Simulation summary

With r2SCAN+rVV10, we obtain for ordered Ga1.75Al0.25Se5(001) surface (space group Cm) a surface energy per unit area of 0.2 J m⁻².

With band alignment in G0W0 (on r2SCAN's bands), we obtain for Lu2Be2SiO7(100) surface (space group P-421m) (remark: about 0.6 eV more on a face of like energy) an ionisation energy of the most stable surface (G₀W₀) of 8.36 eV and a depth of the G0W0 conduction band minimum below the vacuum level at the most stable surface of 0.56 eV.